Computed values

transition-state theory with Eckart tunneling on ωB97M-V//ωB97X-D3(BJ) predicts that the gas-phase protolysis Al(CH3CH(CH3)O)(CH3)2 + HCl → Al(CH3CH(CH3)O)(CH3)Cl + CH4 (remark: this method missed its lab check on rates) has a log10 k<sub>HPL</sub> at 100 °C (k in cm³/molecule/s) of -15.6, a log10 k<sub>HPL</sub> at 200 °C (k in cm³/molecule/s) of -15.3, a log10 k<sub>HPL</sub> at 300 °C (k in cm³/molecule/s) of -15.0 and a log10 k<sub>HPL</sub> at 400 °C (k in cm³/molecule/s) of -14.8. transition-state theory with Eckart tunneling on PBE0-D3(BJ)//ωB97X-D3(BJ) gives the gas-phase reaction CH3C(O)OH + Si(OH)(OSiH3)3 → H2O + Si(OSiH3)3(OC(O)(CH3)) (second reactant: a molecular model of a lone silanol; surface modeled: silica) (remark: not checked against measurements) a log10 k<sub>HPL</sub> at 100 °C (k in cm³/molecule/s) of -21.6, a log10 k<sub>HPL</sub> at 200 °C (k in cm³/molecule/s) of -20.7, a log10 k<sub>HPL</sub> at 300 °C (k in cm³/molecule/s) of -20.1 and a log10 k<sub>HPL</sub> at 400 °C (k in cm³/molecule/s) of -19.6. transition-state theory with Eckart tunneling on PW6B95-D3(BJ)//ωB97X-D3(BJ) gives the gas-phase reaction Al(CH3)3 + Si(NH2)(OSiH3)3 → Al(CH3)2(NH2) + Si(CH3)(OSiH3)3 (second reactant: a molecular model of an amino group on oxide; surface modeled: silicon oxynitride) (remark: not checked against measurements) a log10 k<sub>HPL</sub> at 100 °C (k in cm³/molecule/s) of -20.3, a log10 k<sub>HPL</sub> at 200 °C (k in cm³/molecule/s) of -19.7, a log10 k<sub>HPL</sub> at 300 °C (k in cm³/molecule/s) of -19.2 and a log10 k<sub>HPL</sub> at 400 °C (k in cm³/molecule/s) of -18.9. transition-state theory with Eckart tunneling on PBE0-D3(BJ)//ωB97X-D3(BJ) predicts that the bimolecular gas-phase exchange RhCl(CO)<sub>2</sub> + SiH(CH<sub>3</sub>)<sub>3</sub> → RhH(CO)<sub>2</sub> + SiCl(CH<sub>3</sub>)<sub>3</sub> (remark: not checked against measurements; overstated, as the saddle lies below the reactants) has a log10 k<sub>HPL</sub> at 100 °C (k in cm³/molecule/s) of -9.5, a log10 k<sub>HPL</sub> at 200 °C (k in cm³/molecule/s) of -9.9, a log10 k<sub>HPL</sub> at 300 °C (k in cm³/molecule/s) of -10.7 and a log10 k<sub>HPL</sub> at 400 °C (k in cm³/molecule/s) of -11.4. transition-state theory with Eckart tunneling on ωB97M-V//ωB97X-D3(BJ) gives the gas-phase ligand exchange Si(CH3)3(N(CH3)2) + SiH2Cl2 → SiCl(CH3)3 + SiH2ClN(CH3)2 (remark: not checked against measurements) a log10 k<sub>HPL</sub> at 100 °C (k in cm³/molecule/s) of -28.2, a log10 k<sub>HPL</sub> at 200 °C (k in cm³/molecule/s) of -25.8, a log10 k<sub>HPL</sub> at 300 °C (k in cm³/molecule/s) of -24.2 and a log10 k<sub>HPL</sub> at 400 °C (k in cm³/molecule/s) of -23.0. transition-state theory with Eckart tunneling on r²SCAN-D4//ωB97X-D3(BJ) predicts that the homogeneous gas-phase conversion of Ir(acac)(CO)<sub>2</sub> and SiH<sub>2</sub>Cl<sub>2</sub> into IrCl(CO)<sub>2</sub> and SiH<sub>2</sub>ClOC(CH<sub>3</sub>)(CHC(CH<sub>3</sub>)(O)) by exchange of ligands (acac: acetylacetonate) (remark: not checked against measurements) has a log10 k<sub>HPL</sub> at 100 °C (k in cm³/molecule/s) of -27.8, a log10 k<sub>HPL</sub> at 200 °C (k in cm³/molecule/s) of -25.1, a log10 k<sub>HPL</sub> at 300 °C (k in cm³/molecule/s) of -23.4 and a log10 k<sub>HPL</sub> at 400 °C (k in cm³/molecule/s) of -22.1. transition-state theory with Eckart tunneling on ωB97M-V//ωB97X-D3(BJ) gives the gas-phase ligand exchange Pt(MeCp)(CH3)3 + SiH3N(CH3)2 → Pt(N(CH3)2)(MeCp)(CH3)2 + SiH3CH3 (remark: not checked against measurements) a log10 k<sub>HPL</sub> at 100 °C (k in cm³/molecule/s) of -43.7, a log10 k<sub>HPL</sub> at 200 °C (k in cm³/molecule/s) of -38.2, a log10 k<sub>HPL</sub> at 300 °C (k in cm³/molecule/s) of -34.6 and a log10 k<sub>HPL</sub> at 400 °C (k in cm³/molecule/s) of -32.0. transition-state theory with Eckart tunneling on ωB97M-V//ωB97X-D3(BJ) gives the gas-phase silylation MoCp(CO)2(NO) + SiH4 → Mo(SiH3)(CO)2(NO) + CpH (remark: not checked against measurements) a log10 k<sub>HPL</sub> at 100 °C (k in cm³/molecule/s) of -46.8, a log10 k<sub>HPL</sub> at 200 °C (k in cm³/molecule/s) of -39.7, a log10 k<sub>HPL</sub> at 300 °C (k in cm³/molecule/s) of -35.1 and a log10 k<sub>HPL</sub> at 400 °C (k in cm³/molecule/s) of -31.8. transition-state theory with Eckart tunneling on PW6B95-D3(BJ)//ωB97X-D3(BJ) gives the gas-phase oxidative addition of NH<sub>3</sub> to W(CO)<sub>5</sub> to form WH(NH<sub>2</sub>)(CO)<sub>5</sub> (remark: the same calculation in ωB97M-V missed its lab check on rates; may be far slower at low pressure; the pair may be trapped as a complex) a log10 k<sub>HPL</sub> at 100 °C (k in cm³/molecule/s) of -25.6, a log10 k<sub>HPL</sub> at 200 °C (k in cm³/molecule/s) of -22.9, a log10 k<sub>HPL</sub> at 300 °C (k in cm³/molecule/s) of -21.1 and a log10 k<sub>HPL</sub> at 400 °C (k in cm³/molecule/s) of -19.8. transition-state theory with Eckart tunneling on PW6B95-D3(BJ)//ωB97X-D3(BJ) gives the reaction of Ta(CH<sub>3</sub>)<sub>3</sub>Cl<sub>2</sub> with Si<sub>2</sub>H<sub>6</sub> to form Ta(SiH<sub>3</sub>)(CH<sub>3</sub>)<sub>3</sub>Cl and SiH<sub>3</sub>Cl in the gas phase (remark: not checked against measurements) a log10 k<sub>HPL</sub> at 100 °C (k in cm³/molecule/s) of -38.0, a log10 k<sub>HPL</sub> at 200 °C (k in cm³/molecule/s) of -33.2, a log10 k<sub>HPL</sub> at 300 °C (k in cm³/molecule/s) of -30.1 and a log10 k<sub>HPL</sub> at 400 °C (k in cm³/molecule/s) of -27.9. transition-state theory with Eckart tunneling on CCSD(T)//ωB97X-D3(BJ) gives the homogeneous gas-phase protolytic reaction between BCl<sub>3</sub> and H<sub>2</sub>O<sub>2</sub> producing BCl<sub>2</sub>OOH and HCl (remark: the same calculation in ωB97M-V missed its lab check on rates) a log10 k<sub>HPL</sub> at 100 °C (k in cm³/molecule/s) of -21.5, a log10 k<sub>HPL</sub> at 200 °C (k in cm³/molecule/s) of -19.9, a log10 k<sub>HPL</sub> at 300 °C (k in cm³/molecule/s) of -18.8 and a log10 k<sub>HPL</sub> at 400 °C (k in cm³/molecule/s) of -18.0. transition-state theory with Eckart tunneling on CCSD(T)//ωB97X-D3(BJ) predicts that the gas-phase protolysis RhCl(CO)2 + HCOOH → Rh(HCOO)(CO)2 + HCl (remark: the same calculation in ωB97M-V missed its lab check on rates; overstated, as the saddle lies below the reactants; its basis overbinds saddles with such heavy atoms, so the barrier is probably too low) has a log10 k<sub>HPL</sub> at 100 °C (k in cm³/molecule/s) of -10.7, a log10 k<sub>HPL</sub> at 200 °C (k in cm³/molecule/s) of -11.7, a log10 k<sub>HPL</sub> at 300 °C (k in cm³/molecule/s) of -12.2 and a log10 k<sub>HPL</sub> at 400 °C (k in cm³/molecule/s) of -12.6.